{"compound": "amorphous In-Ga-Zn oxide (In:Ga:Zn = 3:1:2)", "system": "O atom (bonded to 2 In, 1 Ga and 1 Zn; to 1 In, 1 Ga and 2 Zn without the defect; 2.93 Å from the defect) at an O vacancy (charge 0; the missing O was bonded to 2 In and 1 Ga; nearest metals In at 1.5 Å, In at 1.6 Å, Ga at 2.9 Å, Ga at 3.1 Å and In at 3.4 Å)", "method": "DFT-r2SCAN", "remark": "not checked against measurements; a learned potential made the glass; it may ionize in a larger cell; includes a lasting rearrangement of the glass; with the core hole its sign may differ", "initial-state contribution to the O 1s binding energy shift from the average over O atoms in the defect-free film [eV]": 0.08, "ΔEB(O 1s, initial state) with respect to the same site in the defect-free cell [eV]": -0.23}
{"compound": "clean TiN(100)", "system": "pentanenitrile adsorbed, 1.16 nm² cell", "method": "RPBE//r2SCAN+rVV10", "remark": "not checked against measurements", "adsorption energy for molecular (undissociated) adsorption, negative if favorable [eV]": 0.04}